Computed values

- CdFeO2 in #123: LAK mean density of states in a window of roughly ±0.2 eV centred on EF 0.833 states/eV per atom, mean magnitude of the group velocity on the Fermi surface 1.463 10⁵ m/s, spin polarisation near the Fermi level -98.23 %, maximum spin magnetic moment on a single atom 3.717 μB
- WMo in #65, -2% (001) biaxial strain: r²SCAN (remark: doubtful: the k-mesh, or the interpolation on it, may be too coarse) mean density of states in a window of roughly ±0.2 eV centred on EF 0.515 states/eV per atom
- MnZn3 in #221: r²SCAN (remark: not the ground state) mean density of states in a window of roughly ±0.2 eV centred on EF 0.477 states/eV per atom, mean magnitude of the group velocity on the Fermi surface 6.816 10⁵ m/s, spin polarisation near the Fermi level -44.37 %, maximum spin magnetic moment on a single atom 3.598 μB [expt.: MnZn3 (α): ordered moment = 2.5 μB (for Mn, neutron diffraction)]
- HfZr4C2N3 in #8: GGA-PBE mean density of states in a window of roughly ±0.2 eV centred on EF 0.252 states/eV per atom
- TaReS2Se2 in #156: vdW-DF-C09 mean density of states in a window of roughly ±0.2 eV centred on EF 0.735 states/eV per atom, spin polarisation near the Fermi level 4.43 %, maximum spin magnetic moment on a single atom 0.133 μB
- copper(II) iodide, 2D slab: r2SCAN+rVV10 mean density of states in a window of roughly ±0.2 eV centred on EF 0.813 states/eV per atom
- ZrTa4C5 in R-3m, -1% biaxial strain in the (0001) plane: GGA-PBE mean density of states in a window of roughly ±0.2 eV centred on EF 0.281 states/eV per atom, energy relative to the unstrained structure 4.384 meV per atom, average in-plane stress (tensile positive) -6.094 GPa
- Li2MnCoAs2 in #115, +1.2% (001) biaxial strain: GGA-PBEsol (remark: doubtful) mean density of states in a window of roughly ±0.2 eV centred on EF 0.591 states/eV per atom, spin polarisation near the Fermi level -8.11 %, maximum spin magnetic moment on a single atom 2.421 μB